Simulation summary

[optB88-vdW//rev-vdW-DF2] SiH2 adsorbate on a Mo/Si-terminated (110) slab of tetragonal MoSi2 (remark: the same calculation in rev-vdW-DF2 missed its lab check): formation energy w.r.t. SiH4(g) + H2(g) = -0.92 eV
[rev-vdW-DF2//r2SCAN+rVV10] clean (110) facet of Mo, reaction [C4H9O3P]H* + MoOCl4 → [C4H9O3P]MoOCl3* + HCl at a full inhibitor layer of butylphosphonic acid (bound by BuPO3H2 → PC4H10O3* + ½ H2; 5.9 per nm²), A = 1.54 nm² per cell (remark: not checked against measurements; from a constrained structure, not a true saddle; its electronic state is in doubt): ΔE‡ relative to the separated reactants = 3.62 eV
[HSE06-D3(BJ)//r2SCAN+rVV10] amorphous Si3N4 surface with 4.3 NH2 nm⁻² and 4.3 NH nm⁻², reaction NH2* + benzaldehyde → N=C7H6* + H2O, A = 1.16 nm² per cell (remark: not checked against measurements; its edge-sharing tetrahedra may be unusually reactive; one patch of a glass that a learned potential made; the slab has a lower form): reaction energy to the adsorbed products, relative to the separated reactants = -0.85 eV, overall energy change of reaction from isolated reactants to isolated products = -0.23 eV, energy of desorption of the volatile product = 0.62 eV
[ωB97M-V//ωB97X-D3(BJ)] the gas-phase dissociative electron attachment e⁻ + Cu(acac)(NH3) → Cu(acac)⁻ + NH3, acac: acetylacetonato (remark: not checked against measurements): thermochemical reaction threshold ΔE(0 K) = 0.86 eV
[r2SCAN + T-matrix and Boltzmann transport] diamond-cubic Ge (Fd-3m), Mg on Ge's site, charge -2, no free-carrier scattering, 1e20 defects/cm³ (remark: this method missed its lab check on dopants that give free carriers): lattice thermal conductivity κL at 200 K = 49.3 W m-1 K-1, lattice thermal conductivity κL at 400 K = 28.2 W m-1 K-1, lattice thermal conductivity κL at 600 K = 19.9 W m-1 K-1
[HISS] a-In-Zn-O (In:Zn = 2:1) containing an O_i defect, peroxide site, bond lengths at q = 0: O–In 2.11 and 2.23 Å on one end, O–Zn 1.97 Å and O–In 2.20 Å on the other (remark: a learned potential made the glass; not checked against measurements, and a related check on crystals missed; a single hole may be bound too weakly; one site in one model): Ec − ε(0/1-) = 0.24 eV, Ec − ε(1-/2-) = 1.14 eV, ε(0/1-) − Ev = 2.61 eV, ε(1-/2-) − Ev = 1.72 eV
[r²SCAN] amorphous form of InGaZnO4, O atom (neighbours Zn at 1.91 Å (which has 4 O), In at 2.05 Å (5 O), In at 2.07 Å (6 O), Zn at 2.44 Å (4 O); 2.58 Å from the defect) at an O vacancy holding two H (charge 0; as two H on metals; the missing O was bonded to 2 In, 1 Ga and 1 Zn; nearest metals Ga at 2.1 Å, In at 2.2 Å, Zn at 2.3 Å, In at 2.5 Å and Zn at 3.2 Å) (remark: not checked against measurements; a learned potential made the glass; with the core hole its sign may differ): initial-state contribution to the O 1s binding energy shift from the average over O atoms in the defect-free film = -0.80 eV, initial-state O 1s core-level binding energy shift relative to the same atom in the defect-free structure = -0.61 eV
[HSE] 4H-SiC, Mo incorporated on the Si sublattice (Mo_Si), most stable geometry for each charge state (remark: its two charges lie on unlike sites or axes; not checked against measurements): ε(2+/1+) − Ev = 0.53 eV, pressure coefficient of the energy separation from the VBM up to the (+2/+1) level = 5 meV/GPa, linear pressure coefficient of E_CBM − ε(+2/+1) = -3 meV/GPa